Calculated properties

When LiMnP2S6 in C2/c, #15 is calculated with HSE06, the calculated E_gap is 1.16 eV. We ran r2SCAN on CaGeO3 in C2/c, #15 and found that its elastic tensor component C11 is 167 GPa, its elastic tensor component C12 is 77.3 GPa, its elastic tensor component C13 is 63.7 GPa, its elastic tensor component C22 is 108 GPa, its elastic tensor component C23 is 62.0 GPa and its elastic tensor component C33 is 198 GPa. We ran r²SCAN+rVV10 on zinc-blende GaBi in F-43m and found that its formation energy is 0.01 eV/atom. When MgNb2O6 in P42/mnm, #136 is calculated with r2SCAN, the m*_DOS (electrons) is 4.6 m0, the conduction band effective density of states N_c at 300 K is 2.5e+20 cm^-3, the energy offset of the second conduction band from the first is 0.54 eV, the effective hole mass is 2.0 m0, the m_h* (DOS) is 2.0 m0 and the valence band effective density of states N_v at 300 K is 7e+19 cm^-3. When Ba2IrAgN in P4/mmm, #123 is calculated with r²SCAN+rVV10, the principal component of the electric field gradient at the nitrogen site is -4.32 ×10²¹ V/m², the η of the EFG at N is 0.00, the magnitude of C_Q(N) is 2.13 MHz and the highest zero-field quadrupole resonance frequency of the N nuclei is 1.60 MHz. We ran r²SCAN shifted to the HSE06 gap on Ag5BiSe4 in Immm, #71 and found that its calculated excess of the optical onset over the energy gap is 0.19 eV, its absorption threshold for vertical transitions at α = 10 μm⁻¹ is 1.62 eV, its direct-transition absorption coefficient α(589 nm) is 16 per μm and its ideal PCE at 0.5 μm absorber thickness (direct transitions only) is 17.2 %. We ran r²SCAN+U on Ba2LuWO6 in R-3m, #166 and found that its W 5d orbital occupancy per atom is 3.2, its W 5d-band center vs. VBM (occupied states) is -5.41 eV, its O 2p orbital occupancy per atom is 5.0 and its O 2p-band center vs. VBM (occupied states) is -4.27 eV. We ran r²SCAN+U on AgV2(P2O7)2 in P-1 and found that its elastic tensor component C24 is 18.6 GPa, its elastic tensor component C25 is 25.6 GPa, its elastic tensor component C26 is 6.3 GPa, its elastic tensor component C34 is 10.1 GPa, its elastic tensor component C35 is 5.9 GPa and its elastic tensor component C36 is -14.5 GPa. When CsKCd2Sb2 in P-3m1 is calculated with r²SCAN+rVV10, the G is 17.0 GPa, the Young's modulus of elasticity is 41.5 GPa, the Poisson's ratio σ is 0.22, the crystallographic density D_x is 4.86 g/cm³, the bulk modulus is 20.4 GPa and the universal elastic anisotropy (A_U) is 1.4. We ran r²SCAN+rVV10 on FrCuBr2 in P42/m, #84 and found that its Cu–Br nearest-neighbor distance is 2.49 Å and its Fr–Br nearest-neighbor distance is 3.62 Å. When CaIn6Sn2 in P-3m1 is calculated with r2SCAN, the bare Drude plasma energy is 5.83 eV, the lowest of the three principal unscreened plasma energies is 3.76 eV, the lowest plasmon frequency is 11.65 eV, the localised surface plasmon Q factor (−ε_1/ε_2) for 633 nm light is 1.5, the solar-weighted absorptance of an optically thick sample is 17 % and the fraction of daylight transmitted by a 10-nm-thick film is 14 %. When AgPb2PuO6 in R3, #146 is calculated with r²SCAN shifted to the HSE06 gap, the calculated excess of the optical onset over the energy gap is 0.02 eV, the absorption threshold for vertical transitions at α = 10 μm⁻¹ is 2.46 eV, the direct-transition absorption coefficient α(589 nm) is 0.00 per μm and the ideal PCE at 0.5 μm absorber thickness (direct transitions only) is 15.4 %. We ran r2SCAN on Sr3Ga2N4 in C2/c, #15 and found that its elastic tensor component C44 is 66.9 GPa, its elastic tensor component C55 is 57.6 GPa, its elastic tensor component C66 is 61.2 GPa, its elastic tensor component C15 is -20.3 GPa, its elastic tensor component C25 is 12.7 GPa and its elastic tensor component C35 is 16.0 GPa. When Ca2LaIr2 in Immm is calculated with r2SCAN, the density of states at the Fermi level with spin-orbit coupling is 0.54 per eV per atom and the SOC-corrected cohesive energy is 4.62 eV/atom. When K2S3 in Cmc21, #36 is calculated with r²SCAN+rVV10, the E(VB) − E(VB−1) is 0.14 eV. We ran r2SCAN on La3Pd2Pt2Ge4 in Immm, #71 and found that its Drude plasma frequency is 3.45 eV, its square root of the mean-square Fermi velocity is 3.92 ×10⁵ m/s, its product of electrical resistivity ρ and carrier mean free path λ is 17.9 ×10⁻¹⁶ Ω m², its min. plasma freq. is 2.78 eV, its maximum plasma frequency is 4.10 eV and its electrical resistivity times electron mean free path (ρ·λ) for transport along the best axis is 12.5 ×10⁻¹⁶ Ω m². When CaAg3 in R-3m, #166 is calculated with r2SCAN, the absorptive part of the interband relative permittivity at 0.5 eV is 113, the absorptive part of the interband relative permittivity at 0.75 eV is 56, the absorptive part of the interband relative permittivity at 1 eV is 28, the absorptive part of the interband relative permittivity at 1.25 eV is 15, the absorptive part of the interband relative permittivity at 1.5 eV is 8.2 and the absorptive part of the interband relative permittivity at 2 eV is 4.1. When SrSi in Cmcm, #63 is calculated with r2SCAN, the absorption cross section per unit volume of a small sphere in water from 400 to 700 nm is 9.8 μm²/μm³ and the absorption cross section per unit volume of a small sphere in water from 700 to 1350 nm is 6.9 μm²/μm³. We ran r2SCAN on AgZn5Al6 in Cmmm, #65 and found that its formation energy is 0.05 eV/atom. We ran r²SCAN+U on Sr2AlV11O22 in Amm2, #38 and found that its principal component of the electric field gradient at the aluminum site is 4.82 ×10²¹ V/m², its η of the EFG at Al is 0.13, its magnitude of C_Q(Al) is 17.1 MHz and its highest zero-field quadrupole resonance frequency of the Al nuclei is 5.10 MHz. We ran r²SCAN+rVV10 shifted to the HSE06 gap on PrYCl3 in C2/m, #12 and found that its refractive index extrapolated to infinite wavelength is 2.79, its electronic part of the relative permittivity (ε_el) is 7.76, its refractive index n (λ = 589 nm) is 2.06, its optical birefringence (λ → ∞) is 0.395, its birefringence at 589 nm is 1.121 and its absorption threshold for vertical transitions at α = 1 μm⁻¹ is 1.20 eV. When TiCo3Ga2 in P4/mmm, #123 is calculated with r2SCAN, the perceptual lightness L* is 76, the CIELAB a* (+ red, − green) is 1, the CIE b* is -1 and the C* value in CIELAB color space is 1. We ran r2SCAN on Ba2Ag5Ga4 in C2/m, #12 and found that its Ba 5d PDOS at E_F (states/eV/Ba atom) is 0.70, its Ag 4d PDOS at E_F (states/eV/Ag atom) is 0.053, its Ga 4s PDOS at E_F (states/eV/Ga atom) is 0.059 and its Ga 4p PDOS at E_F (states/eV/Ga atom) is 0.48. When LuScO3 in Pnma, #62 is calculated with r2SCAN, the elastic tensor component C44 is 79.9 GPa, the elastic tensor component C55 is 88.0 GPa and the elastic tensor component C66 is 104 GPa. When Ba2BiAlS5 in Cmc21, #36 is calculated with r²SCAN+rVV10, the principal component of the electric field gradient at the bismuth site is -25.1 ×10²¹ V/m², the η of the EFG at Bi is 0.12, the magnitude of C_Q(Bi) is 256 MHz, the highest zero-field quadrupole resonance frequency of the Bi nuclei is 42.6 MHz, the principal component of the electric field gradient at the aluminum site is -1.58 ×10²¹ V/m² and the η of the EFG at Al is 0.50. We ran r²SCAN+SOC on YAgS2 in P3m1, #156 and found that its valence-band spin splitting is 18 meV, its magnitude of the conduction-band spin splitting is 0.00 meV and its k-linear conduction-band spin-splitting coefficient is 0.05 eV Å. We ran r2SCAN on Mg3NiIn in C2/m and found that its Ni 3d PDOS at E_F (states/eV/Ni atom) is 0.34, its In 5s PDOS at E_F (states/eV/In atom) is 0.047 and its In 5p PDOS at E_F (states/eV/In atom) is 0.55. We ran r2SCAN on Mn3Rh3Pt2 in Cmmm and found that its mean Bader basin volume V_Bader of Mn is 10.2 Å³, its mean Bader basin volume V_Bader of Rh is 15.5 Å³ and its mean Bader basin volume V_Bader of Pt is 18.2 Å³. We ran r²SCAN+U+rVV10 on RbCuMnCl5 in C2/c, #15 and found that its mean Bader basin volume V_Bader of Rb is 26.5 Å³, its mean Bader basin volume V_Bader of Cu is 13.8 Å³, its mean Bader basin volume V_Bader of Mn is 11.1 Å³ and its mean Bader basin volume V_Bader of Cl is 30.3 Å³. We ran r2SCAN on Pd7Cu2Ag3 in Fmmm and found that its bare Drude plasma energy is 5.26 eV, its lowest of the three principal unscreened plasma energies is 4.65 eV, its localised surface plasmon Q factor (−ε_1/ε_2) for 633 nm light is 0.56, its solar-weighted absorptance of an optically thick sample is 32 %, its fraction of daylight transmitted by a 10-nm-thick film is 28 % and its energy width ΔE of the hyperbolic window is 0.00 eV. We ran r2SCAN on YbCdGe in P-62m, #189 and found that its mean Bader basin volume V_Bader of Yb is 17.5 Å³, its mean Bader basin volume V_Bader of Cd is 22.2 Å³ and its mean Bader basin volume V_Bader of Ge is 27.0 Å³. When Zr4Co2In3Ga2 in P2/m, #10 is calculated with r2SCAN, the In 5p orbital occupancy per atom is 2.2, the normalized first moment of the occupied In 5p projected density of states about E_F is -2.95 eV, the Ga 4s orbital occupancy per atom is 1.1, the normalized first moment of the occupied Ga 4s projected density of states about E_F is -6.61 eV, the Ga 4p orbital occupancy per atom is 2.2 and the normalized first moment of the occupied Ga 4p projected density of states about E_F is -2.69 eV.